Calculations on O8 Ta2 Zn3 (space group Cmce, #64) with HSE yield a D_calc of 7.132 g/cc, a mean NN distance of 1.899 Å, a lattice parameter a of 6.210 Å, a b of 12.04 Å, a c lattice constant of 8.547 Å and a mean nearest-neighbour (NN) distance of tantalum for a coordination number of 4 of 1.855 Å. With GGA-PBEsol, we obtain for Al2 As1 Bi3 In2 (space group Pmm2, #25) a G_VRH of 20.11 GPa, a Young's modulus E in the Hill approximation of 52.27 GPa, a highest Gamma-point phonon wavenumber of the calculated cell of 308.4 1/cm, a ΔE_mix vs. Pmm2 Al4AsBi3 and Pmm2 In4AsBi3 of 4.716 meV per atom, a VRH Poisson's ratio of 0.300 and a longitudinal acoustic velocity (polycrystalline average) of 3.326 km/s. With GGA-PBEsol, we obtain for La2CoSn (space group R3m) (remark: without LO-TO splitting) a highest Γ-point phonon frequency of 191 1/cm. Calculations on Cu2 Ir1 Ti1 (space group Fm-3m, #225) with HSE yield a theoretical E_gap of 0.0 eV. With r²SCAN, we obtain for Au2 Ba2 Sn1 (space group Immm, #71) (biaxially strained by +1.5% in the (100) plane) a lattice parameter a of 4.771 Å, a b of 6.671 Å, a c lattice constant of 9.745 Å, a D_calc of 8.431 g/cc, a mean NN distance of 3.151 Å and a shortest bond length from Ba to its first coordination sphere of 3.433 Å. With HISS+SOC, we obtain for Cu1 In1 O3 Sr2 Te1 (space group P4/nmm, #129) a frequency of the lowest Γ-point optical mode (negative values denote imaginary frequencies) of -72.38 1/cm. Calculations on BaNi3Cu2 (space group P6/mmm) with rev-vdW-DF2 yield a formation energy per atom of 0.0 eV/atom. With SG4, we obtain for Ni1 Ru2 (space group P-3m1, #164) a c13 of 136.9 GPa, a c33 of 554.0 GPa, a c44 of 122.0 GPa, an unscreened plasma energy averaged over polarisation directions of 7.390 eV, an unscreened plasma energy in the basal plane of 7.982 eV and an intraband plasma energy for polarisation parallel to the c axis of 6.035 eV.